{"formula": "C14H10N2", "sg": "P21/c, no. 14", "xc": "r²SCAN+rVV10", "hole effective mass at 18 degrees from the direction perpendicular to the bc plane [m_0]": 4.5, "effective hole mass along a direction tilted 18° from the c axis [m_0]": 6.5, "hole effective mass along b [m_0]": 9.7}
{"formula": "ThIBr3", "sg": "C2/m", "xc": "r²SCAN+rVV10", "hole effective mass along b [m_0]": 1.1, "mh at 2° to [100] [m_0]": 1.2, "valence-band hole effective mass at an angle of 2° to the reciprocal axis c* [m_0]": 3.7}
{"formula": "B2NpO6", "sg": "C2, no. 5", "xc": "r²SCAN+rVV10", "hole effective mass at 27° from [101] [m_0]": 29}
{"formula": "ordered Ba0.5Ca0.5ScF5", "sg": "I4/mmm, no. 139", "xc": "r²SCAN", "mh* (ab plane) [m_0]": 25, "m*h,∥c [m_0]": 30}
{"formula": "barium selenide BaSe2", "sg": "I4/mmm, no. 139", "xc": "r²SCAN+rVV10", "mh* (ab plane) [m_0]": 0.96, "m*h,∥c [m_0]": 0.83}
{"formula": "thallium indium chloride Tl5InCl6", "sg": "C2/m, no. 12", "xc": "r²SCAN+rVV10", "hole effective mass at 6° from [10−1] [m_0]": 0.51, "hole effective mass at 6° from [101] [m_0]": 0.61, "hole effective mass along b [m_0]": 0.82}
{"formula": "Sr4BiI5", "sg": "C2/m", "xc": "r²SCAN+rVV10", "hole effective mass along b [m_0]": 0.27, "effective hole mass along a direction tilted 2° from the c axis [m_0]": 3.2, "hole effective mass at 2 degrees from the direction perpendicular to the bc plane [m_0]": 18}
{"formula": "potassium bismuth copper fluoride KBiCu2F8", "sg": "I422, no. 97", "xc": "r²SCAN", "mh* (ab plane) [m_0]": 6.2}
{"formula": "C9H10ClF2NPd", "sg": "P-1, no. 2", "xc": "r²SCAN+rVV10", "mh at 24° to [100] [m_0]": 9.8, "hole effective mass at 20° from [11−1] [m_0]": 37}
{"formula": "lithium silver calcium fluoride Li2AgCaF8", "sg": "C2/m, no. 12", "xc": "r²SCAN", "m*h,a [m_0]": 3.7, "hole effective mass along b [m_0]": 29, "m*h,∥c [m_0]": 38}
{"formula": "lithium copper thorium selenide Li2Cu2ThSe4", "sg": "C2/m, no. 12", "xc": "r²SCAN", "hole effective mass along b [m_0]": 0.40, "valence-band hole effective mass at an angle of 18° to the reciprocal axis c* [m_0]": 4.8, "mh at 18° to [100] [m_0]": 30}
{"formula": "copper fluoride CuF3", "sg": "C2/m, no. 12", "xc": "r²SCAN+rVV10", "hole effective mass along b [m_0]": 7.9, "m*h,a [m_0]": 8.4}
{"formula": "Cs2RbAl3F12", "sg": "R-3m", "xc": "r²SCAN", "mh* (ab plane) [m_0]": 17, "m*h,∥c [m_0]": 13}
{"formula": "SrRh2O4", "sg": "Pnma", "xc": "r²SCAN", "hole effective mass along b [m_0]": 4.3, "m*h,∥c [m_0]": 5.3, "m*h,a [m_0]": 11}
{"formula": "LaNaO8Te2", "sg": "I-4, no. 82", "xc": "r²SCAN", "mh* (ab plane) [m_0]": 9.9, "m*h,∥c [m_0]": 37}
{"formula": "C8H16Br4S4Sn", "sg": "Cmcm, no. 63", "xc": "r²SCAN+rVV10", "hole effective mass along b [m_0]": 4.6, "m*h,∥c [m_0]": 6.5, "m*h,a [m_0]": 11}
{"formula": "RbInS2", "sg": "I4/mcm", "xc": "r²SCAN+rVV10", "mh* (ab plane) [m_0]": 1.2, "m*h,∥c [m_0]": 1.5}
{"formula": "lithium yttrium protactinium sulfide Li3Y3PaS8", "sg": "R-3m, no. 166", "xc": "r²SCAN", "mh* (ab plane) [m_0]": 26}
{"formula": "C6H11NO", "sg": "C2/c, no. 15", "xc": "r²SCAN+rVV10", "valence-band hole effective mass at an angle of 8° to the reciprocal axis c* [m_0]": 5.0, "mh at 8° to [100] [m_0]": 8.1, "hole effective mass along b [m_0]": 11}
{"formula": "C12H10Br2N2Zn", "sg": "P-1, no. 2", "xc": "r²SCAN+rVV10", "mh at 2° to [100] [m_0]": 4.5, "effective hole mass at 31 degrees from the direction perpendicular to the a–c plane [m_0]": 8.4, "hole effective mass at 7° from [011] [m_0]": 30}
{"formula": "GeLi3Mg5Sb3", "sg": "R3m, no. 160", "xc": "r²SCAN", "mh* (ab plane) [m_0]": 0.44, "m*h,∥c [m_0]": 3.4}
{"formula": "ordered Ba0.5Ca0.5F2", "sg": "I41/amd, no. 141", "xc": "r²SCAN", "mh* (ab plane) [m_0]": 2.8}
{"formula": "cesium silver aluminum bromide CsAgAl2Br8", "sg": "P-3, no. 147", "xc": "r²SCAN+rVV10", "mh* (ab plane) [m_0]": 3.5, "m*h,∥c [m_0]": 8.9}
{"formula": "Ca7N9Si2Ta", "sg": "P21/m, no. 11", "xc": "r²SCAN", "hole effective mass along b [m_0]": 0.69, "effective hole mass mh parallel to [10−1] [m_0]": 1.3, "hole effective mass at 23° from [101] [m_0]": 34}